First-principles data

ωB97M-V/SMD//B3LYP-D4 predicts that the first reaction intermediate in the hydrolytic scission of the Si–O linkage of Si(OSiH3)(OH)2–OSiH3 (modelling SiO2) by H2O in water (6 further explicit waters, in pure water, associative path; at this point: adduct) has a Si–O(leaving group) Wiberg bond index of 0.51, a net atomic charge of the silicon centre from intrinsic atomic orbitals of 1.85 e and an IAO charge on the leaving O of -1.01 e.

ωB97M-V/SMD//B3LYP-D4 gives the intermediate in the aqueous cleavage of the Si-O bond of Si(CH3)(OH)2-OH (a cluster model of a low-k organosilicate) by water (helped by H3PO4) (3 further explicit waters, etchant at 1 mol/L, associative path; at this point: adduct) a Si–O(leaving group) Wiberg bond index of 0.36, a net atomic charge of the silicon centre from intrinsic atomic orbitals of 1.78 e and an IAO charge on the leaving O of -0.69 e.

ωB97M-V/SMD//B3LYP-D4 gives the transition state of the first step in aqueous-phase Si-O cleavage of the SiO2 model compound Si(OH)F2-OSiH3 by H2O (2 further explicit waters, in pure water, associative path; at this point: Si-O forms and H transfer) a Si–O(leaving group) Wiberg bond index of 0.72, a net atomic charge of the silicon centre from intrinsic atomic orbitals of 2.01 e, an IAO charge on the leaving O of -1.02 e and a Si-O Wiberg bond order (forming bond) of 0.27.

ωB97M-V/SMD//B3LYP-D4 gives the first intermediate in the aqueous cleavage of the Si-O bond of Si(CH3)(OH)2-OSiH3 (a cluster model of a low-k organosilicate) by HF (4 further explicit waters, etchant at 1 mol/L, associative path; at this point: adduct) a Si–O(leaving group) Wiberg bond index of 0.53, a net atomic charge of the silicon centre from intrinsic atomic orbitals of 1.80 e, an IAO charge on the leaving O of -1.02 e and a new-bond Si–F Wiberg index of 0.41.